Calculated properties

[PET-OMAD-S (machine-learned potential)] AgSO4 (space group P-1), +3% biaxial strain in the (010) plane: energy difference ΔE with respect to the unstrained lattice = 2.611 meV/atom, average in-plane stress (tensile positive) = 0.965 GPa
[PET-OMat-S (machine-learned potential)] In4GaP2Sb3 (space group R3m, #160), (0001)-plane biaxial strain: +2.4%: energy difference ΔE with respect to the unstrained lattice = 9.442 meV/atom, average in-plane stress (tensile positive) = 1.989 GPa
[SevenNet-l3i5 (machine-learned potential)] CaLaPdZn2 (space group Imm2, #44), (100)-plane biaxial strain: +1.2%: energy difference ΔE with respect to the unstrained lattice = 1.484 meV/atom, average in-plane stress (tensile positive) = 0.835 GPa
[PET-OMat-S (machine-learned potential)] Cd4SSe3 (space group R3m), -1% biaxial strain in the (0001) plane: energy difference ΔE with respect to the unstrained lattice = 1.432 meV/atom, average in-plane stress (tensile positive) = -0.816 GPa
[DFT (r2SCAN)] Al2NP (space group Pmn21), +2% biaxial strain in the (001) plane, other dimensions held: energy difference ΔE with respect to the unstrained lattice = 11.87 meV/atom, average in-plane stress (tensile positive) = 6.338 GPa
[DFT (LDA)] AgCuIn2Te4 (space group I-42m, #121), (001)-plane biaxial strain: +2%, cell clamped out of plane: energy difference ΔE with respect to the unstrained lattice = 8.656 meV/atom, average in-plane stress (tensile positive) = 2.150 GPa
[CHGNet 0.3.0 (machine-learned potential)] V2MoO8 (space group Cmm2, #35), uniaxial [001] strain of +1%: energy difference ΔE with respect to the unstrained lattice = 0.236 meV/atom, σ (uniaxial, tension positive) = 0.411 GPa
[DFT-PBEsol] ScAlN2 (space group Pmc21, #26), +1.5% [010] uniaxial strain, lateral dimensions fixed: energy difference ΔE with respect to the unstrained lattice = 2.340 meV/atom, σ (uniaxial, tension positive) = 4.472 GPa